Calculations on the gas-phase reaction [BaI2]2 → 2 BaI2 with a collision-limit estimate on ωB97M-V//PBE0-D3(BJ) (remark: not checked against measurements) yield a log10(k∞,max/s⁻¹) at 200 °C of -4.8, a log10(k∞,max/s⁻¹) at 300 °C of -0.4 and a log10(k∞,max/s⁻¹) at 400 °C of 2.6. With r2SCAN+rVV10, we obtain for the reaction O-H* + MoO2Cl2 → O-MoO2Cl* + HCl (first ligand exchange) on hydroxylated m-HfO2(-111) with 2.3 terminal and 2.3 bridging OH groups per nm² (1.31 nm² slab cell) a ZPE contribution to the adsorption energy of the precursor state before reaction of 0.05 eV and a ZPE correction to the reaction energy, separated reactants → separated products of -0.10 eV. Calculations on Mo vacancy diffusion in Mo [Im-3m, no. 229] (native-atom diffusion, not impurity diffusion) with r²SCAN yield an E_a for diffusion, equilibrium c_v of 4.46 eV. Calculations on an O atom (bonded to 3 In and 1 Zn; 3.32 Å from the defect) at an O vacancy holding one H (charge -1; as H on metal; the missing O was bonded to 2 In, 1 Ga and 1 Zn; nearest metals In at 1.8 Å, In at 1.9 Å, In at 2.7 Å, In at 3.3 Å and Ga at 3.6 Å) in In-Ga-Zn oxide (amorphous, 5:1:3 metal atomic ratio) with LAK on r2SCAN geometries (remark: such values missed their lab check; a learned potential made the glass; it may ionize in a larger cell; metals trap two of the electrons, and in HSE06 such forms are almost never as stable as charge +1) yield an oxygen-17 quadrupolar coupling C_Q of -1.78 MHz. Calculations on a loss peak (mostly the antisymmetric C-H stretch of CH3 bonded to Si) in the infrared difference spectrum (after less before, reacting groups only, field normal to the surface, 20 cm-1 line width) of the step O-H* + O-SiMe2(NMe2)* → (O)2SiMe2* + HNMe2 (earlier: SiMe2(NMe2)2 binds at O-H and loses NMe2 as HNMe2) on amorphous SiO2 slab bearing 4.1 OH per square nanometer of surface (lateral cell size 1.5 nm²) with r2SCAN+rVV10 (remark: not checked against measurements; one small patch, and a learned potential made the glass; the product may have lower forms) yield a per-cell reduction in infrared intensity I_IR, from peak height as a single-line equivalent of 11 km/mol. With r2SCAN+rVV10, we obtain for perovskite-type CaHfO3 (epitaxial (111) film, 0% in-plane biaxial strain, P21/c symmetry) (remark: not checked against measurements) an effective coordination number (ECN) of hafnium of 6, a Δr_max(Hf) from the ideal site of 0.00 Å and a Δr_max(O) from the ideal site of 0.63 Å. Calculations on a Si substitutional on Se (SiSe) in 2H-Se2W [P63/mmc, no. 194] with DD-RSH-CAM yield a (0/−) CTL above the VBM of 0.59 eV and a (0/−) CTL below the CBM of 0.92 eV. Calculations on polar o-ZrO2 with 6.25% of the cations replaced by Y and 1.56% of the O sites left vacant as compensation (on a (001) polar-phase template at -2% epitaxial strain, in its own energetically favored orientation, one Zr30Y2O63 quasirandom configuration) with GGA-PBEsol (remark: not checked against measurements) yield an energy difference from the polar Pca2_1 film, E − E_film(Pca2_1) of -23.6 meV per formula unit. Calculations on W_Pt at the (111) CTB in Pt [Fm-3m, no. 225] with RPBE on r2SCAN geometries (remark: not checked against measurements; the reference site may not be converged) yield a segregation energy at the site closest to the fault plane (negative = bound) of -0.055 eV. With a mean-field microkinetic model on RPBE//rev-vdW-DF2 (worse than guessing on published processes), we obtain for rhodium thermal ALD on Rh(111), precursor Rh(CH2CHCH2)(CO)2, second reactant CH3CH2I, third reactant H2 (doses: 10 Pa for 2 s then 100 Pa for 10 s then 100 Pa for 10 s, with 5 s purges) (remark: this model missed its lab check; the model has no sink for the precursor's carbon, so any that stays limits growth) a bottom of the ALD process temperature window, scan of 50–400 °C of 150 °C. Calculations on an O vacancy (charge +1; the missing O was bonded to 1 In and 3 Zn; nearest metals Zn at 1.9 Å, Zn at 2.0 Å, Zn at 2.4 Å, In at 2.6 Å and Zn at 3.1 Å) in a-InZnO (In:Zn = 1:3) with HSE06 on r2SCAN geometries (remark: not checked against measurements; a learned potential made the glass; it may ionize in a larger cell; this form is never the stable one in HSE06) yield an RMS field spread σ_B of the whole In, Ga and H EPR hyperfine pattern about its center of gravity of 23.7 mT, an rms width of the whole ESR spectrum from In, Ga and H hyperfine coupling with the dominant nucleus omitted of 18.3 mT and a participation ratio P of the spin distribution (~150-atom cell, whole cell = 1) of 0.101. Calculations on the reaction NH3(g) → NH2* + H* (dissociative adsorption; NH2 goes to the Ga atom and H to the N atom) at two bonded surface atoms (bare Ga and bare N) on clean (11-20) face of GaN (1.14 nm² slab cell) with RPBE//r2SCAN+rVV10 (remark: r2SCAN+rVV10 missed its lab check on barriers) yield an activation barrier relative to the adsorbed state of 1.31 eV, an E_TS relative to separated reactants of 0.22 eV and an activation energy of the reverse reaction of 0.99 eV.